Calculated properties

MACE-MPA-0 (machine-learned potential) run on Na2TaNbO6 (space group P4/mmm) finished: shear modulus (VRH average) = 99.60 GPa, VRH Young's modulus = 252.8 GPa, stiffness matrix element C11 = 392.0 GPa, stiffness matrix element C12 = 77.93 GPa, stiffness matrix element C13 = 77.12 GPa, stiffness matrix element C33 = 395.4 GPa
PBE run on CoPd (space group P3m1), +2% biaxial strain in the (11-20) plane finished: a = 2.708 Å, c lattice constant = 17.52 Å, mass per unit volume = 10.05 g/cc, ⟨dNN⟩ = 2.568 Å, minimum first-shell distance around Co = 2.450 Å, distance from cobalt to the furthest atom in its first coordination sphere = 2.718 Å
PET-OMat-S (machine-learned potential) run on Zr6CoAl2 (space group P-62m), +4.5% uniaxial strain along [11-20] finished: energy relative to the unstrained structure = 13.43 meV atom⁻¹, uniaxial tensile stress (negative in compression) = 4.705 GPa
MACE-MPA-0 (machine-learned potential) run on ordered InP0.5As0.5 (space group R-3m) (remark: without LO-TO splitting) finished: highest-frequency Γ mode without LO–TO splitting = 187 cm-1
PBE run on CuBiN2 (space group I-42d) finished: density of electronic states g(E) within roughly 0.2 eV on either side of the Fermi level = 0.442 states/eV per atom
EAM (force field) run on Fe2Pt3PdNi2 (space group Pmm2) (remark: without LO-TO splitting) finished: highest-frequency Γ mode without LO–TO splitting = 251 cm-1
HSE06 run on KScPBr (space group R3m) finished: calculated band gap Eg = 3.08 eV
PBE+D3(BJ) run on WMoSSe3 (space group P3m1), -1.5% biaxial strain in the (0001) plane finished: directionally averaged hole effective mass (harmonic mean) = 1.065 m_0, energy relative to the unstrained structure = 6.913 meV atom⁻¹, average in-plane stress (σxx + σyy)/2 (tensile > 0) = -3.835 GPa